Computed values

Ga vacancy near the interface of SiO2 on the polar faces of GaN, depth 1.2 Å in GaN, interface 2 = N-polar (000-1) GaN meeting SiO2, 4 N nearest neighbours by hybrid DFT (HSE06) (remark: one site in one model; includes a wider rearrangement of the stack; not converged with the cell's size; this method missed its lab check; includes rebonding) -> optical (vertical) defect level for charge +2 → +1, referenced to the valence band edge of GaN 2.83 eV, E_rel (q: +2 → +1, after the vertical transition) 1.37 eV, optical (vertical) defect level for charge +1 → +2, referenced to the valence band edge of GaN 0.26 eV, E_rel (q: +1 → +2, after the vertical transition) 1.21 eV, ΔQ (+2/+1) 10.5 amu^½ Å
a Ga vacancy near the interface of pseudomorphic Al0.25Ga0.75N on GaN(0001), 3.6 Å into the GaN from interface 1, the Ga face, (0001), of GaN against Al0.25Ga0.75N, at a site bonded to 4 N by hybrid DFT (HSE06) (remark: one site in one model; this method missed its lab check) -> optical (vertical) defect level for charge -2 → -3, referenced to the valence band edge of GaN 2.91 eV, E_rel (q: -2 → -3, after the vertical transition) 0.69 eV, optical (vertical) defect level for charge -3 → -2, referenced to the valence band edge of GaN 1.69 eV, E_rel (q: -3 → -2, after the vertical transition) 0.53 eV, ΔQ (-2/-3) 1.8 amu^½ Å